Computed values

## TaAgPd (space group Ama2)
r²SCAN results
remark: doubtful: the reference from which the result counts may be unsound
TaPd2–TaAg2 mixing energy (Cmcm endmembers as reference): -16.05 meV/atom